Computed values

SiCH₂CHCH₂ adsorbed on the Ni/Si termination of NiSi(111); rev-vdW-DF2 (remark: a pose that displaces a surface atom is lower); shortest C–Si bond length between adsorbate and surface: 1.94 Å; shortest bond from adsorbate Si to surface Si: 2.33 Å; shortest Si–Ni bond length between adsorbate and surface: 2.37 Å; intra-adsorbate C–H bond length: 1.10 Å; longest carbon-carbon bond length in the adsorbate: 1.55 Å; intra-adsorbate C–Si bond length: 1.90 Å